Computed values

| Crystal | Symmetry | Case | Theory | Remark | Result |
|---|---|---|---|---|---|
| iron molybdenum germanide Fe3Mo3Ge2 | R32, No. 155 | - | DFT (LDA) | doubtful: it includes the strain energy of another functional's geometry | ΔH_mix relative to Fe3Ge (Pm-3n) and Mo3Ge (Pm-3n) 138.2 meV per atom |
| Ru2Ni2CaBaGe4 | C222, No. 21 | - | DFT-HSE06 | - | V/N 18.6 Å3/atom |
| LaBiFeAlO6 | R3 | - | DFT-PBEsol | not the ground state | E_f -2.28 eV per atom |
| titanium platinum silicide TiPtSi | F-43m, No. 216 | at p = 8 GPa | DFT-PBEsol | - | V/N 15.9 Å3/atom |